First-principles data

Formula  Symmetry  System  Theory  Remark  Substitution energy [eV]
NiSi2  Fm-3m  Pb substituting for Ni, 1 in 16  r²SCAN+rVV10  -  6.79
CsPbCl₂Br  Cmmm, No. 65  Pb-site Tl, substitution level 1/6  PBEsol  -  1.17
MgAu₂F₈  P2₁/c, No. 14  F-site Br (site 1 of 4), substitution level 1/32  PBEsol  -  1.84
InSn3Te4  P4/mmm  Ge substituting for Sn (site 1 of 2), 1 in 12  PBEsol  -  0.48
TiIr₃  P6₃/mmc, No. 194  Ti-site Mo, substitution level 1/6  TM  doubtful: it includes the strain energy of another functional's geometry  0.76
CdIn₂O₄  I4₁/amd, No. 141  Cd-site Co, substitution level 1/4  PBEsol  -  1.70
RhCuAl₂  Fm-3m, No. 225  Al-site Pb, substitution level 1/16  MS-B86bl  doubtful: it includes the strain energy of another functional's geometry  2.91
VW₂B₂  P4/mbm, No. 127  vanadium-site Hf, substitution level 1/6  LDA  doubtful: it includes the strain energy of another functional's geometry  1.18
FeIr4  C2/m  Al substituting for Fe, 1 in 6  HSE06  doubtful: it includes the strain energy of another functional's geometry  -1.25
cubic Laves phase TaCr₂  -  Ta-site Re, substitution level 1/8  PBEsol  -  0.72
Au₂CuIn₂Sn  P-4m2, No. 115  Cu-site Pd, substitution level 1/4  HSE06  -  -0.64
RbKFe₂Se₄  C2, No. 5  Se-site P (5-fold site), substitution level 1/16  WC  doubtful: it includes the strain energy of another functional's geometry  1.42
4H-ZnS  P6₃mc, No. 186  S-site Bi (site 2 of 2), substitution level 1/16  SevenNet-0+D3(BJ) (machine-learned potential)  -  3.34
SrZnSb₂  P4/nmm, No. 129  Sr-site K, substitution level 1/8  MACE-MPA-0 (machine-learned potential)  -  1.17
Sc₄ZrNi₂Bi  Fmmm, No. 69  Bi-site Ag, substitution level 1/4  r2SCAN  -  1.38
Ca₂Pt₃Cu  R-3m, No. 166  Cu-site Mn, substitution level 1/4  PBEsol  -  0.15